First-principles data

crystal & symmetry & case & theory & remark & result \\
\hline
AlPb2NbO6 & Amm2 & Amm2 order with 67% unlike pairs & rev-vdW-DF2 & - & computed band gap 2.10 eV \\
SrHfO3 & P4mm & - & DFT (PBEsol) & doubtful & lowest Γ-point phonon frequency excluding acoustic modes (imaginary reported as negative) 29.45 cm^-1 \\